Mo-Pt-Au compound MoPt2Au2 (space group P-3m1, trigonal), -1% uniaxial strain along [1-100]
functional: MACE-MPA-0 (machine-learned potential)
cell volume per atom: 16.5 Å^3/atom

Ca3GeO5 (space group P-43m, cubic)
functional: HSE12
cell volume per atom: 14.3 Å^3/atom

Sc7AlN8 (space group P4/mmm)
functional: HSE06
cell volume per atom: 11.0 Å^3/atom

ZrTiSe2Te2 (space group P2/m)
functional: HSE06+D3(BJ)
cell volume per atom: 24.3 Å^3/atom